Q: What does revPBE give for Zn2SbAsO7 in C2/m, monoclinic (remark: doubtful: it includes the strain energy of another functional's geometry)?
A: The formation energy per atom is -1.12 eV/atom.

Q: What does r²SCAN give for a two-dimensional (2D) nanosheet of Sb2Se2Te (remark: doubtful)?
A: The IP is 5.68 eV.

Task: estimate the vdW-DF-cx result for Na2Zn2CSe in P4mm (+1.2% uniaxial strain along [001]).
Answer: hole eff. mass (directional harmonic avg.) 0.702 m₀

Task: estimate the PBE+D3(BJ) result for PbZrN2 in P3m1, trigonal.
Answer: computed band-gap energy 0.90 eV